* Hf-Ir-Co-Al compound HfIrCoAl in F4̄3m, neutral point defect Va_Ir, 32-atom cell: r2SCAN mean outward shift of the defect site's first shell of neighbours -0.076 Å, largest shift of a host atom 0.182 Å